Simulation summary

PW91 predicts that In$_2$SbAlN$_4$ (space group I$\bar{4}$) has a formation energy of -0.1 eV per atom.
DFT (PBEsol) predicts that LaYAl2O6 (space group I-42m) (+1.6% biaxial strain in the (001) plane) (remark: doubtful) has a hole mass (harmonic mean over directions) of 2.304 m_e.
DFT (PBEsol) predicts that beta-quartz GeO2 (space group P6222) has an energy relative to the Fd-3m structure of -65.20 meV/atom.
r2SCAN meta-GGA predicts that Ga$_3$AsSb$_2$ (space group I$\bar{4}$m2) (-1.2% [001] uniaxial strain) has a volume of 27 Å³ per atom.
DFT (PBE) predicts that α-cristobalite silicon(IV) oxide (remark: doubtful: it includes the strain energy of another functional's geometry) has an energy relative to the P3221 structure of -8.33 meV/atom.
DFT (PBEsol) gives orthorhombic dicalcium silicide (-2% [010] uniaxial strain) a volume of 26 Å³ per atom.
PBE+D3(BJ) gives WNb$_3$S$_7$Se (space group P3m1) (+1% biaxial strain parallel to (0001)) a theoretical band gap of 0.0 eV.
DFT-LDA predicts that LiPSe$_2$ (space group Cc) (cell parameters taken from LiAsSe$_2$) (remark: doubtful) has a mean electron effective mass of 0.37 electron masses.
DFT (PBEsol) gives LuRe6Sn6 (space group P6/mmm) (-2.4% biaxial strain in the (0001) plane) (remark: doubtful) an energy relative to the unstrained cell of 26.89 meV/atom.
HSE06 hybrid DFT gives BaMnSb2 (space group I4/mmm) (+0.75% uniaxial strain along [110]) a net magnetic moment of 0.0 μB per atom.
DFT-LDA predicts that KLaTi$_2$O$_6$ (space group P4/mmm) (-1.5% biaxial strain parallel to (100)) has a lattice constant c of 7.631 Å, a density of 5.451 g/cm³, a mean distance to the nearest neighbour of 2.056 Å, a shortest distance from K to its first shell of neighbours of 2.717 Å, a longest distance from K to its first shell of neighbours of 2.838 Å and a strain normal to the (100) plane of 1.000 %.
r2SCAN meta-GGA gives ordered Y$_3$Sc$_{0.5}$Al$_{0.5}$N$_4$ (space group C2/m) (remark: doubtful) a mean electron effective mass of 0.24 electron masses.